| crystal | symmetry | case | theory | result |
|---|---|---|---|---|
| Mn2SrP2 | I4/mmm, No. 139 | - | r2SCAN | mean force-constant self-term for Sr 46 N/m; mean force-constant self-term for Mn 133 N/m; mean force-constant self-term for P 124 N/m |
| CaH4P2O8 | P-1, No. 2 | free carriers (electrons) | HSE06 + SOC | Seebeck coefficient at 300 K and a carrier concentration of 1e+18 cm⁻³ -406 μV K⁻¹; Seebeck coefficient at 300 K and a carrier concentration of 1e+19 cm⁻³ -215 μV K⁻¹; Seebeck coefficient at 300 K and a carrier concentration of 1e+20 cm⁻³ -70 μV K⁻¹ |
| MoVO5 | Cm, No. 8 | temp. 300 K | r²SCAN+U | percentage ratio of third-order to harmonic forces under classical thermal sampling 16; four-phonon scattering as a percentage of all scattering of heat-carrying phonons 10; Wigner coherence term as a percentage of total κ_L 4 |
| Cd4SeS3 | Pmn21 | - | r²SCAN+rVV10 and r²SCAN | largest longitudinal component of the piezoelectric stress tensor in any direction 0.45 C m⁻²; maximum d_33 over all directions 10.3 pC/N; maximum shear piezoelectric response d_shear 15.5 pC/N; hydrostatic charge coefficient d_h (absolute value) 0.4 pC/N; maximum longitudinal piezoelectric voltage coefficient g_33* 114 mV m/N; (k_t²)_max 2.6 % |